DFT results

| formula | symmetry | system | theory | remark | result |
|---|---|---|---|---|---|
| GdGa3O6 | R3 | - | PBEsol | - | CBM effective mass 0.27 m0 |
| SnZrBr6 | R-3 | - | HSE06 | - | formation enthalpy -1.31 eV per atom |
| MgZn2F6 | P-31m | - | DD-RSH-CAM | - | theoretical minimum vertical band gap 11.93 eV |
| Cs2PbCl2At2 | I4/mmm | at 1.5 GPa | HSE06 | - | theoretical minimum vertical band gap 2.928 eV |
| NiAlF6 | C2/m | - | rVV10 | without LO-TO splitting | highest-frequency Γ mode without LO–TO splitting 640 cm-1 |
| ordered Mg0.5Zn0.5Se | Pmn2_1 | same cell size and shape as MgCdSe2 | HSE06 | - | mean nearest-neighbour distance 2.550 angstrom; Zn-site bond length averaged over the 4 nearest neighbours 2.557 angstrom |
| Ba2SrNSb | P4/mmm | - | HSE06 | - | CBM effective mass 0.17 m0 |
| ordered Sn0.25Si0.75 | P-4m2 | - | HSE12 | - | theoretical VBM–CBM gap 0.95 eV |
| La2Ga2Te3Se | Pm | - | HSE06 | - | Γ-point frequency of the computational cell's topmost phonon branch 197.2 cm-1; excess enthalpy over a mechanical mixture of Pmc21 LaGaSe2 and Pmc21 LaGaTe2 2.329 meV per atom |
| ZnInAlS4 | I-4 | under biaxial strain of +3% in the (100) plane | OFR2 | - | strain energy per atom 6.808 meV per atom; average of the two in-plane principal stresses (tension taken as positive) 1.639 GPa |
| LaPtBN | P4/nmm | - | r2SCAN | - | formation enthalpy -1.25 eV per atom |
| TiPtIn | P6_3/mmc | - | TM | - | average DOS within approximately ±0.2 eV of the Fermi level 0.663 states/eV per atom |